Computed values

amorphous Al2O3 with 7.2 OH per nm², band of the O-H stretch of weakly hydrogen-bonded OH bonded to Al (one mode per cell) at the reacting site after the step O-H* + HfCl4 → O-HfCl3* + HCl, 1.1 nm² cell; r²SCAN+rVV10 (remark: such values missed their lab check in r2SCAN+rVV10; one small patch, and a learned potential made the glass; other bonds also changed, which the equation doesn't show; the product may have lower forms; rough for a hydrogen-bonded group); Morse-corrected vibrational frequency 3642 cm⁻¹